formula	case	method	remark	Cl–Ge bond length [Å]	vertical distance above the highest heavy atom of the adsorbate-free surface [Å]
hydroxylated monoclinic HfO2(-111), with 2.3 terminal OH and 2.3 bridging OH per nm²	Cl atom (in Cl3Ge; bonded to Ge) of reacted GeCl4 (split into Cl3Ge (on Hf and O) and Cl (on Hf)), coverage 0.76 per nm²	r2SCAN+rVV10	other products may be lower	2.18	1.6